Simulation summary

Q: What does HSE06 give for monoclinic KPbTiCl6 [No. 9]?
A: The calculated least direct gap is 2.75 eV and the calculated band gap with spin-orbit coupling is 2.68 eV.

Q: What does HSE06 give for trigonal Ba3YIr2O9 [No. 164]?
A: The calculated least direct gap is 0.58 eV.

Task: estimate the HSE06 result for CsYBeTe3 [Cmcm].
Answer: calculated least direct gap 2.10 eV, calculated band gap with spin-orbit coupling 1.77 eV and calculated least direct gap with spin-orbit coupling 1.90 eV

Q: What does HSE06 give for orthorhombic LiMnP3O9 [No. 19]?
A: The calculated least direct gap is 5.87 eV.

Q: What does HSE06 give for orthorhombic Rb2Mg3GeAs4 [No. 21]?
A: The calculated least direct gap is 1.44 eV and the calculated band gap with spin-orbit coupling is 1.23 eV.

Q: What does r2SCAN give for monoclinic ordered Rb2Ge0.5Si0.5O3 [No. 8]?
A: The calculated least direct gap is 4.17 eV.

Task: estimate the HSE06 result for orthorhombic Sr2Cu2O5 [No. 55].
Answer: calculated least direct gap 0.52 eV, calculated band gap with spin-orbit coupling 0.28 eV and calculated least direct gap with spin-orbit coupling 0.53 eV

Task: estimate the r2SCAN+rVV10 result for monoclinic CsRbNaCl3 [No. 11].
Answer: calculated least direct gap 5.19 eV

Task: estimate the HSE06 result for triclinic C32H24N2O14Rh2 [No. 2].
Answer: calculated least direct gap 2.09 eV

Task: estimate the HSE06 result for C12H9BrO [Cc].
Answer: calculated least direct gap 4.39 eV and calculated band gap with spin-orbit coupling 4.36 eV

Task: estimate the HSE06 result for Ag2SiTe2Se [Cmc21].
Answer: calculated least direct gap 1.46 eV, calculated band gap with spin-orbit coupling 1.04 eV and calculated least direct gap with spin-orbit coupling 1.27 eV

Task: estimate the HSE06 result for Y2BiRuO8 [Cmmm].
Answer: calculated least direct gap 1.67 eV

Task: estimate the HSE06 result for trigonal KPa(PO4)2 [No. 147].
Answer: calculated least direct gap 4.46 eV, calculated band gap with spin-orbit coupling 4.29 eV and calculated least direct gap with spin-orbit coupling 4.29 eV

Q: What does HSE06 give for tetragonal Cs5PTe [No. 123]?
A: The calculated least direct gap is 1.24 eV, the calculated band gap with spin-orbit coupling is 0.76 eV and the calculated least direct gap with spin-orbit coupling is 1.23 eV.

Q: What does HSE06 give for tetragonal Cs2RuF6 [No. 139]?
A: The calculated least direct gap is 2.57 eV.

Q: What does HSE06 give for tetragonal CsZrF5 [No. 123]?
A: The calculated least direct gap is 8.23 eV and the calculated band gap with spin-orbit coupling is 8.20 eV.

Q: What does HSE06 give for rhombohedral NaScIn2F6 [No. 160]?
A: The calculated least direct gap is 4.11 eV and the calculated band gap with spin-orbit coupling is 4.10 eV.

Task: estimate the GW (G₀W₀@r2SCAN) result for rhombohedral CdAlAsSe [No. 160].
Answer: calculated least direct gap 2.33 eV, quasiparticle weight at valence top 0.77, quasiparticle weight at conduction bottom 0.80, calculated band gap with spin-orbit coupling 2.22 eV and calculated least direct gap with spin-orbit coupling 2.22 eV

Task: estimate the HSE06 result for tetragonal RbTlSnCl4 [No. 107].
Answer: calculated least direct gap 1.99 eV, calculated band gap with spin-orbit coupling 1.78 eV and calculated least direct gap with spin-orbit coupling 1.78 eV

Q: What does HSE06 give for triclinic C2H4N2O4 [No. 2]?
A: The calculated least direct gap is 5.66 eV and the calculated band gap with spin-orbit coupling is 5.64 eV.

Q: What does r2SCAN+U+rVV10 give for rhombohedral Rb2SrMnI6 [No. 148]?
A: The calculated least direct gap is 3.78 eV and the calculated band gap with spin-orbit coupling is 3.56 eV.

Task: estimate the HSE06 result for tetragonal LiAgCl2 [No. 115].
Answer: calculated least direct gap 4.07 eV and calculated band gap with spin-orbit coupling 4.00 eV

Q: What does r2SCAN+rVV10 give for C12H10Na2O6P2 [C2/c]?
A: The calculated least direct gap is 3.36 eV.

Q: What does HSE06 give for Rb3Na(BO3)2 [P-3m1]?
A: The calculated least direct gap is 1.96 eV.